Calculations on the point defect Si_C^{0} in GeSi3C in No. 166 (periodic cell with 40 atoms) with GFN1-xTB (tight binding) yield an average DOS within approximately ±0.4 eV of the Fermi level of 0.098 states/eV per atom. Calculations on Zr3MnIn6 in No. 6 with HSE06 yield an average DOS within approximately ±0.4 eV of the Fermi level of 0.400 states/eV per atom, a degree of spin polarisation around EF of -9.87 %, a largest local spin magnetic moment μ_spin of 4.438 Bohr magnetons and a formation energy referenced to the P4/m phases of Mn2In3 and Zr2In3 of 5.797 meV atom⁻¹. Calculations on a neutral Ag vacancy (site 3 of 3) in Ag3CuIn8 in P422 (24-atom cell) with PBEsol yield an average DOS within approximately ±0.4 eV of the Fermi level of 0.400 states/eV per atom. With r2SCAN, we obtain for Zr2Ni3CuGa2 in P3m1 an average DOS within approximately ±0.4 eV of the Fermi level of 0.523 states/eV per atom. With HSE06, we obtain for a neutral In-on-Ti antisite in TiV3In2C2 in P3m1 (32-atom cell) an average DOS within approximately ±0.4 eV of the Fermi level of 0.433 states/eV per atom. With TPSS, we obtain for rutile iridium dioxide an average DOS within approximately ±0.4 eV of the Fermi level of 0.481 states/eV per atom. With PBEsol, we obtain for MoNiAl10 in No. 148 an average DOS within approximately ±0.4 eV of the Fermi level of 0.497 states/eV per atom. With SG4, we obtain for the point defect V_Sn^{0} in YRh2Sn in No. 123 (periodic cell with 32 atoms) an average DOS within approximately ±0.4 eV of the Fermi level of 0.443 states/eV per atom. With r2SCAN, we obtain for the point defect Sn_Al (10-fold site) in Fe3Al4 in No. 12 (4.17% Sn substitution) an average DOS within approximately ±0.4 eV of the Fermi level of 0.403 states/eV per atom, a degree of spin polarisation around EF of -33.34 %, a total magnetic moment per cell of 34.65 Bohr magnetons and a largest local spin magnetic moment μ_spin of 2.316 Bohr magnetons. Calculations on a neutral Ca interstitial in SrCa3Au4 in P4/mmm (32-atom cell) with r2SCAN yield an average DOS within approximately ±0.4 eV of the Fermi level of 0.600 states/eV per atom. Calculations on the point defect Br_Te in Sc5SbTe4 in No. 87 (on 1 of 12 sublattice sites) with LDA yield an average DOS within approximately ±0.4 eV of the Fermi level of 0.774 states/eV per atom. With BEEF-vdW, we obtain for the point defect Cu_Ni (6-fold site) in Sr2CaNi7B2 in No. 12 (on 1 of 21 sublattice sites) an average DOS within approximately ±0.4 eV of the Fermi level of 0.375 states/eV per atom. With r2SCAN, we obtain for the point defect Ga_i^{0} in MgGa3 in No. 221 (periodic cell with 32 atoms) (remark: doubtful) an average DOS within approximately ±0.4 eV of the Fermi level of 0.348 states/eV per atom. With PBEsol, we obtain for a neutral vanadium antisite on the molybdenum site in VMoMn4 in No. 216 (periodic cell with 24 atoms) an average DOS within approximately ±0.4 eV of the Fermi level of 1.444 states/eV per atom. With OFR2, we obtain for the point defect V_Sr^{0} (next to 4 Ba, 6 Ca and 2 Sr) in Ba3Sr3Ca8 in No. 2 (periodic cell with 28 atoms) an average DOS within approximately ±0.4 eV of the Fermi level of 1.369 states/eV per atom. Calculations on In substituting for Mg (12-fold site) in Mg9LaGa3 in P-1 (1 in 18) with LDA yield an average DOS within approximately ±0.4 eV of the Fermi level of 0.380 states/eV per atom. Calculations on the point defect C_Si^{0} (site 2 of 3) in NbWSi3C5 in No. 156 (periodic cell with 40 atoms) with N12 yield an average DOS within approximately ±0.4 eV of the Fermi level of 0.322 states/eV per atom. Calculations on the point defect Pt_Ni in nickel germanide (NiGe) in No. 129 (on 1 of 16 sublattice sites) with HSE06 yield an average DOS within approximately ±0.4 eV of the Fermi level of 0.241 states/eV per atom. With LDA, we obtain for the point defect Pd_Ni in L10 NiPt in No. 123 (on 1 of 16 sublattice sites) an average DOS within approximately ±0.4 eV of the Fermi level of 1.732 states/eV per atom, a degree of spin polarisation around EF of -15.82 %, a total magnetic moment per cell of 8.615 Bohr magnetons and a largest local spin magnetic moment μ_spin of 0.426 Bohr magnetons. Calculations on the point defect V_B^{0} (site 3 of 3) in Mo2Ir3B5 in No. 44 (periodic cell with 50 atoms) with r2SCAN yield an average DOS within approximately ±0.4 eV of the Fermi level of 0.343 states/eV per atom. With PBEsol, we obtain for the point defect In_Co^{0} in Co4InSe8 in No. 216 (periodic cell with 26 atoms) an average DOS within approximately ±0.4 eV of the Fermi level of 0.616 states/eV per atom. Calculations on TaNb2CN2 in No. 156 with SOGGA yield an average DOS within approximately ±0.4 eV of the Fermi level of 0.318 states/eV per atom. Calculations on TiPtS3Te in P3m1 with r2SCAN+rVV10 yield an average DOS within approximately ±0.4 eV of the Fermi level of 0.455 states/eV per atom. Calculations on Zn substituting for Cu in Ta2CuAl5 in P4/mmm (1 in 4) with r2SCAN yield an average DOS within approximately ±0.4 eV of the Fermi level of 0.440 states/eV per atom. With SOGGA, we obtain for Sn substituting for Ti (site 3 of 4) in HfTi4C2N3 in R3m (1 in 16) an average DOS within approximately ±0.4 eV of the Fermi level of 0.333 states/eV per atom. Calculations on Au4Al3 in No. 69 with PBEsol yield an average DOS within approximately ±0.4 eV of the Fermi level of 0.191 states/eV per atom. With PBEsol, we obtain for Si substituting for Ge (3-fold site) in La3Co2Ge4 in C2/m (1 in 12) an average DOS within approximately ±0.4 eV of the Fermi level of 0.653 states/eV per atom. Calculations on CaAg3Ga3 in P21/m with HSE06 yield an average DOS within approximately ±0.4 eV of the Fermi level of 0.314 states/eV per atom. Calculations on TiCr2Te5S in No. 8 with rVV10 yield an average DOS within approximately ±0.4 eV of the Fermi level of 0.504 states/eV per atom, a degree of spin polarisation around EF of 34.34 %, a largest local spin magnetic moment μ_spin of 2.734 Bohr magnetons and a formation energy referenced to the C2/m phases of TiCr2Te6 and TiCr2S6 of -0.231 meV atom⁻¹. Calculations on La2Rh3PtP4 in No. 21 with optB88-vdW yield an average DOS within approximately ±0.4 eV of the Fermi level of 0.523 states/eV per atom. With r2SCAN, we obtain for the point defect B_C in orthorhombic dimolybdenum carbide (on 1 of 8 sublattice sites) an average DOS within approximately ±0.4 eV of the Fermi level of 0.534 states/eV per atom. With PBEsol, we obtain for the point defect Ni_Pt in Sc3Ru2Pt in No. 164 (on 1 of 6 sublattice sites) an average DOS within approximately ±0.4 eV of the Fermi level of 0.433 states/eV per atom.